Calculations on a w-GaN(0001) capacitor with RuO2-terminated SrRuO3(001) electrodes under short-circuit boundary conditions (8 cation planes thick, cubic perovskite SrRuO3 strained to fit the film, single domain, planes counted from the interface that the polarization points away from) with r2SCAN+rVV10 (remark: not checked against measurements; an electrode reconstructed; an interface reacted) yield a polar cation–anion offset (out of plane, cation plane no. 7) of 0.62 angstrom and a polar cation–anion offset (out of plane, cation plane no. 8) of 0.62 angstrom.